DFT results

Ca₄SSe₃ (space group Cmmm), -3.6% equibiaxial strain in (001)
functional: r2SCAN
lattice parameter a: 8.012 angstrom
b-axis length: 11.33 angstrom
lattice parameter c: 4.251 angstrom
crystallographic density Dx: 3.695 g/cm3
mean NN distance: 2.822 angstrom
min. Ca–1NN distance: 2.791 angstrom

SrPb₂O₂Cl₂ (space group C2/m)
functional: r²SCAN+rVV10
lattice parameter a: 13.25 angstrom
b-axis length: 3.880 angstrom
lattice parameter c: 8.110 angstrom
crystallographic density Dx: 6.021 g/cm3
mean NN distance: 2.462 angstrom
lattice angle β of the conventional cell: 126.9 deg

Mo (space group Im-3m)
functional: r2SCAN
lattice parameter a: 3.150 angstrom
crystallographic density Dx: 10.19 g/cm3
mean NN distance: 2.728 angstrom
min. Mo–1NN distance: 2.728 angstrom
maximum distance from Mo to its first-shell neighbors: 2.728 angstrom
expt.: a = 3.147 Å (powder, 298 K, X-ray diffraction), density = 10.28 g/cm³ (bcc, 293 K)

CaFeOS (space group P2₁), -2.4% equibiaxial strain in (100)
functional: HSE06
lattice parameter a: 3.837 angstrom
b-axis length: 5.627 angstrom
lattice parameter c: 6.675 angstrom
crystallographic density Dx: 3.447 g/cm3
mean NN distance: 2.129 angstrom
min. Ca–1NN distance: 2.294 angstrom

CsBiSTe (space group R3m)
functional: PBEsol
lattice parameter a: 4.343 angstrom
lattice parameter c: 25.22 angstrom
crystallographic density Dx: 6.066 g/cm3
mean NN distance: 3.072 angstrom

InGaAlP₃ (space group Imm2)
functional: r2SCAN
lattice parameter a: 3.958 angstrom
b-axis length: 3.965 angstrom
lattice parameter c: 16.88 angstrom
crystallographic density Dx: 3.817 g/cm3
mean NN distance: 2.404 angstrom

Nb₃TiMo₄ (space group P4/mmm)
functional: r2SCAN
lattice parameter a: 3.208 angstrom
lattice parameter c: 12.78 angstrom
crystallographic density Dx: 8.968 g/cm3
mean NN distance: 2.772 angstrom

CaBi₂O₆ (space group P3̄1m)
functional: r2SCAN
lattice parameter a: 5.534 angstrom
lattice parameter c: 4.999 angstrom
crystallographic density Dx: 6.939 g/cm3
mean NN distance: 2.145 angstrom
mean nearest-neighbour (NN) distance of bismuth for a coordination number of 6: 2.112 angstrom

TaNbP₂ (space group Pmm2), +1.5% equibiaxial strain in (010)
functional: r2SCAN
lattice parameter a: 3.381 angstrom
b-axis length: 3.292 angstrom
lattice parameter c: 11.60 angstrom
crystallographic density Dx: 8.637 g/cm3
mean NN distance: 2.547 angstrom
min. Ta–1NN distance: 2.537 angstrom

LuBrI₂ (space group P2₁/m)
functional: r²SCAN+D3(BJ)
lattice parameter a: 8.205 angstrom
b-axis length: 3.916 angstrom
lattice parameter c: 9.812 angstrom
crystallographic density Dx: 5.734 g/cm3
mean NN distance: 2.935 angstrom
lattice angle β of the conventional cell: 110.8 deg

MgCdZnSe₃ (space group Imm2)
functional: r2SCAN
lattice parameter a: 4.167 angstrom
b-axis length: 4.173 angstrom
lattice parameter c: 17.85 angstrom
crystallographic density Dx: 4.697 g/cm3
mean NN distance: 2.534 angstrom
mean nearest-neighbour (NN) distance of selenium for a coordination number of 4: 2.563 angstrom

LaYBi (space group Fmmm)
functional: PBEsol
lattice parameter a: 6.316 angstrom
b-axis length: 6.317 angstrom
lattice parameter c: 17.84 angstrom
crystallographic density Dx: 8.154 g/cm3
mean NN distance: 3.139 angstrom
mean nearest-neighbour (NN) distance of lanthanum for a coordination number of 8: 3.285 angstrom

beta-Ga2O3 (space group C2/m)
functional: r2SCAN
lattice parameter a: 12.28 angstrom
b-axis length: 3.048 angstrom
lattice parameter c: 5.828 angstrom
crystallographic density Dx: 5.877 g/cm3
mean NN distance: 1.868 angstrom
lattice angle β of the conventional cell: 103.8 deg
expt.: a = 4.982, c = 13.433 Å (298 K, on the paper's own axes), density = 5.95 g/cm³ (β)

indium(III) sulfide (space group Imm2), uniaxially strained by +2% along [100]
functional: r2SCAN
lattice parameter a: 4.046 angstrom
b-axis length: 12.11 angstrom
lattice parameter c: 5.497 angstrom
crystallographic density Dx: 4.016 g/cm3
mean NN distance: 2.442 angstrom
min. S–1NN distance: 2.396 angstrom
expt.: unstrained In2S3 (β, I41/amd): density = 4.63 g/cm³ (300 K)

Sr₂TaNbF₁₄ (space group Pm), +0.75% equibiaxial strain in (001)
functional: r2SCAN
lattice parameter a: 4.910 angstrom
b-axis length: 7.270 angstrom
lattice parameter c: 6.678 angstrom
crystallographic density Dx: 4.995 g/cm3
mean NN distance: 2.014 angstrom
min. Ta–1NN distance: 1.916 angstrom

SnSi5C6 (space group P3m1), -0.8% biaxial strain in the (0001) plane
functional: r2SCAN
lattice parameter a: 3.134 angstrom
lattice parameter c: 15.62 angstrom
crystallographic density Dx: 4.141 g/cm3
mean NN distance: 1.893 angstrom
min. Sn–1NN distance: 2.041 angstrom
maximum distance from Sn to its first-shell neighbors: 2.197 angstrom

RbK₂TlBr₄ (space group P2/m), +3.6% equibiaxial strain in (001)
functional: r2SCAN
lattice parameter a: 8.487 angstrom
b-axis length: 4.905 angstrom
lattice parameter c: 7.944 angstrom
crystallographic density Dx: 3.695 g/cm3
mean NN distance: 3.356 angstrom
min. Rb–1NN distance: 3.438 angstrom

titanium orthosilicate (space group I4̄)
functional: PBEsol
lattice parameter a: 5.578 angstrom
lattice parameter c: 7.889 angstrom
crystallographic density Dx: 1.893 g/cm3
mean NN distance: 1.651 angstrom
maximum distance from O to its first-shell neighbors: 1.794 angstrom

Pd6Ge2Si (space group P-6)
functional: PBEsol
lattice parameter a: 6.599 angstrom
lattice parameter c: 3.458 angstrom
crystallographic density Dx: 10.34 g/cm3
mean NN distance: 2.479 angstrom

Sn₂PtSSe₅ (space group P3m1), pressurized to 2 GPa
functional: r²SCAN+rVV10
lattice parameter a: 3.740 angstrom
lattice parameter c: 16.87 angstrom
crystallographic density Dx: 6.983 g/cm3
mean NN distance: 2.609 angstrom
min. Pt–1NN distance: 2.443 angstrom
maximum distance from Pt to its first-shell neighbors: 2.499 angstrom

Sr₂IrNiO₆ (space group I4/m)
functional: PBEsol
lattice parameter a: 5.467 angstrom
lattice parameter c: 7.908 angstrom
crystallographic density Dx: 7.336 g/cm3
mean NN distance: 2.063 angstrom

SrSn₂Te₃ (space group P3̄m1)
functional: r2SCAN
lattice parameter a: 4.593 angstrom
lattice parameter c: 11.32 angstrom
crystallographic density Dx: 5.683 g/cm3
mean NN distance: 3.236 angstrom

In₂Al₅As₆Sb (space group R3m)
functional: r2SCAN
lattice parameter a: 4.137 angstrom
lattice parameter c: 71.48 angstrom
crystallographic density Dx: 4.399 g/cm3
mean NN distance: 2.504 angstrom

Mg3HgS4 (space group Cmmm)
functional: r2SCAN
lattice parameter a: 7.491 angstrom
b-axis length: 10.61 angstrom
lattice parameter c: 3.748 angstrom
crystallographic density Dx: 4.479 g/cm3
mean NN distance: 2.616 angstrom